When AgCa$_{2}$P in No. 11 is calculated with r2SCAN, the electronic band gap at the r2SCAN level without SOC is 0.32 eV.
We ran r2SCAN+U on CaF$_{5}$Ti in No. 15 and found that its second-order elastic constant C$_{11}$ is 173 GPa, its second-order elastic constant C$_{12}$ is 18.9 GPa, its second-order elastic constant C$_{13}$ is 56.3 GPa, its second-order elastic constant C$_{22}$ is 151 GPa, its second-order elastic constant C$_{23}$ is 53.1 GPa and its second-order elastic constant C$_{33}$ is 118 GPa.
We ran r2SCAN on AgAl$_{3}$Pd$_{12}$ in No. 123 and found that its ΔE$_{f}$ is -0.46 eV atom⁻¹.
When FeNTa$_{3}$ in No. 63 is calculated with r2SCAN, the modulus of rigidity (G) is 126 GPa, the E is 324 GPa, the ν is 0.29, the crystallographic density D$_{x}$ is 14.8 g cm⁻³, the B is 253 GPa and the universal elastic anisotropy index is 0.37.
We ran r2SCAN on CoZn$_{15}$ in No. 187 and found that its magnetization is 0.048 T and its spin polarization of the density of states at the Fermi level is -27 %.
When As$_{3}$HfZr$_{2}$ in No. 71 is calculated with r2SCAN, the Hf 5d PDOS at E$_{F}$ (states/eV/Hf atom) is 0.56, the Zr 4d PDOS at E$_{F}$ (states/eV/Zr atom) is 0.85, the As 4s PDOS at E$_{F}$ (states/eV/As atom) is 0.010 and the As 4p PDOS at E$_{F}$ (states/eV/As atom) is 0.10.
When C$_{3}$O$_{2}$Y$_{8}$ in No. 12 is calculated with r2SCAN, the average Bader volume of Y is 18.2 Å^3, the average Bader volume of C is 20.4 Å^3 and the average Bader volume of O is 15.0 Å^3.
We ran r2SCAN on Cu$_{2}$S$_{4}$Tl$_{2}$U in No. 12 and found that its total magnetic moment per atom is 0.22 μ_B/atom.
We ran r2SCAN on IrRh$_{5}$Zn$_{6}$ in No. 65 and found that its maximum ρλ over the transport axes is 8.36 ×10⁻¹⁶ Ω m².
We ran r2SCAN+U on MnMoO$_{6}$Sr$_{2}$ in No. 87 and found that its in-plane electron effective mass m*$_{ab}$ is 6.2 mₑ and its conduction-band effective mass along c is 1.3 mₑ.
When Li4SrIn8 in I4/mmm is calculated with r2SCAN, the reflectivity for light of wavelength 450 nm is 72 %, the reflectivity for light of wavelength 550 nm is 70 %, the reflectivity for light of wavelength 633 nm is 71 % and the reflectivity for light of wavelength 650 nm is 71 %.
We ran r2SCAN on WNiRhIr in I-4m2 and found that its average Bader volume of W is 12.8 Å^3, its average Bader volume of Ni is 10.5 Å^3, its average Bader volume of Rh is 14.3 Å^3 and its average Bader volume of Ir is 16.6 Å^3.
We ran HSE06 on C$_{7}$H$_{11}$N$_{3}$O$_{5}$ in No. 4 and found that its theoretical energy gap is 6.08 eV.
We ran r2SCAN+rVV10 on Cs$_{2}$La$_{6}$N$_{2}$Te$_{7}$ in No. 12 and found that its average net Bader charge per Cs atom is 0.80 e, its average net Bader charge per La atom is 1.77 e, its average net Bader charge per N atom is -1.68 e and its average net Bader charge per Te atom is -1.27 e.
We ran r2SCAN shifted to the HSE06 gap on RaFe2S4 in I4/m and found that its theoretical onset–gap separation (E$_{onset}$ − E$_{gap}$) is 0.30 eV, its direct absorption edge (α = 10 μm⁻¹) is 2.71 eV, its direct optical absorption coefficient α at λ = 589 nm is 0.00 per μm and its ideal PCE at 0.5 μm absorber thickness (direct transitions only) is 7.7 %.
When CaCl$_{2}$O$_{2}$Pb$_{2}$ in No. 12 is calculated with r2SCAN+rVV10, the rate of change of the band gap with pressure is -106 meV/GPa, the theoretical ∂E$_{g}$/∂(ln V) is 3.00 eV, the theoretical change in the smallest direct energy gap per unit volumetric strain is 1.89 eV and the B is 28.1 GPa.
When Cl$_{6}$HgIr in No. 5 is calculated with r2SCAN+rVV10, the nearest-neighbour bond length d(Ir–Cl) is 2.31 Å and the nearest-neighbour bond length d(Hg–Cl) is 2.65 Å.
We ran r2SCAN on GaRu$_{2}$W in No. 225 and found that its DOS at the Fermi level (SOC included) is 0.94 per eV per atom.
We ran r2SCAN on Ir$_{7}$Si$_{6}$Y$_{4}$ in No. 229 and found that its main component V$_{zz}$ of the EFG tensor at Y is 14.7 ×10²¹ V/m², its electric field gradient asymmetry η at the yttrium nucleus is 0.00, its main component V$_{zz}$ of the EFG tensor at Si is 1.20 ×10²¹ V/m² and its electric field gradient asymmetry η at the silicon nucleus is 0.00.
When AgDyS$_{4}$Zr in No. 74 is calculated with HSE06 (remark: 4f levels left out), the theoretical lowest direct bandgap is 1.43 eV.
We ran r2SCAN+rVV10 shifted to the HSE06 gap on Cs3Ag2I2Br3 in I4/mmm and found that its long-wavelength index of refraction is 1.82, its optical dielectric constant is 3.32, its refractive index at 589 nm is 1.88, its zero-frequency electronic birefringence Δn(0) is 0.049, its birefringence (λ = 589 nm) is 0.065 and its direct absorption edge (α = 1 μm⁻¹) is 3.86 eV.
We ran r2SCAN + SOC on AlF$_{6}$Rh in No. 148 and found that its spin splitting of the valence band is 0.00 meV, its spin-splitting coefficient α$_{VB}$ is 0.00 eV Å, its spin splitting Δ$_{CB}$ is 0.00 meV and its SOC-induced spin-splitting parameter α (conduction band) is 0.00 eV Å.
When gadolinium-155 Mössbauer spectra of B$_{2}$CCo$_{2}$Gd in No. 139 is calculated with r2SCAN, the Gd isomer shift relative to the SmPd$_{3}$ source is 0.53 mm/s, the electric quadrupole interaction parameter eQV_zz for gadolinium is 6.12 mm/s, the main component V$_{zz}$ of the EFG tensor at Gd is 13.9 ×10²¹ V/m² and the electric field gradient asymmetry η at the gadolinium nucleus is 0.00.
We ran r2SCAN on MgNiZn$_{2}$ in No. 139 and found that its ε′(633 nm) is 1.2 and its imaginary part of the dielectric constant at a wavelength of 633 nm is 27.